Crystal, Symmetry, Case, Theory, Result
FePd3Ni12, P4/mmm, -, r²SCAN, magnetization M 0.80 μ_B/atom
C10H6O6, C2/c, -, DD-PBE0, calculated lowest direct band-gap energy E_dir 4.950 eV
BaAl2PbO6, R-3, -, HSE06, average electron effective mass 0.48 m₀
ZrVSi2O7, C2, spins alternating (010) planes, r²SCAN, cell volume per atom 11.7 Å³ per atom